Calculated properties

r2SCAN meta-GGA run on NaNi2Al9 (P6/mmm) finished: bulk modulus B_0 = 83 GPa